Computed values

According to r2SCAN+rVV10, a gain peak (mostly the symmetric C-H stretch of CH3 bonded to C) in the infrared difference spectrum (after less before, reacting groups only, field normal to the surface, 20 cm-1 line width) of the step Hf(NEtMe)4 → Hf(NEtMe)3* + NEtMe* on bare α-quartz SiO2(0001), closed by siloxane bridges (1.4 nm² cell) (remark: not checked against measurements; the product may have lower forms) has a per-cell gain in infrared absorption intensity, given as that of one equally tall line of 38 km/mol. At the RPBE//rev-vdW-DF2 level, CH$_3$C(CH)CH$_2$ on the Al-terminated (100) surface of RuAl (remark: the same calculation in rev-vdW-DF2 missed its lab check) shows a formation energy referenced to gas-phase CH$_4$ and H$_2$ of 4.39 eV. According to r²SCAN, the fcc Cu/Os$_2$Al$_3$-type Ru$_2$Al$_3$ interface with (111)/(110) orientation (listed from the bottom up, matched at 12:2 surface cells, strained by up to 2.6%, each crystal's close-packed rows turned from the last one's by 11°) (remark: an idealized interface) has a Bader charge per area on the lower Cu (positive = electron loss) of -3.0 e/nm² and a Q$_{Bader}$/A of the upper Ru$_2$Al$_3$ of 3.0 e/nm². At the RPBE//r2SCAN+rVV10 level, AlN(0001), with NH2 on three in four of the top Al atoms and NH3 on the rest, after replacing 9.0 NH2 per nm² by Cl (1.00 nm² cell) (remark: the polar slab has an unscreened field) shows a change in the vacuum level from the unmodified surface, with potentials aligned deep in the slab of 2.09 eV. According to scalar-relativistic PBE0, a free pair of neutral carbon and tungsten atoms (lowest electronic state found, relative to the separate atoms) (remark: not checked against measurements) has a pair potential V(r) at r = 0.5 Å of 674.3 eV, a pair potential V(r) at r = 0.6 Å of 374.6 eV and a pair potential V(r) at r = 0.7 Å of 213.5 eV. At the rev-vdW-DF2//PBE0-D3(BJ) level, the gas-phase reaction AlH(CH3)I → AlH(CH3) + I (remark: not checked against measurements) shows a ΔH$_r$(T = 298 K) of 340.4 kJ mol⁻¹. According to RPBE-D3//r2SCAN+rVV10, H$_2$O on Si$_{0.5}$Ge$_{0.5}$(100) with mixed Si–Ge dimers, OH on the Si end and H on the Ge end, on alternate sides of the row (coverage 0.82 per nm², intact) (remark: not checked against measurements; one random arrangement of the alloy) has an adsorption energy, negative when adsorption is favourable of -0.55 eV. According to ωB97M-V//ωB97X-D3(BJ), C$_2$F$_2$⁺ → F⁺ + C$_2$F in the gas phase (parent molecule: difluoroacetylene) (remark: not checked against measurements) has a fragmentation energy at 0 K of 11.91 eV.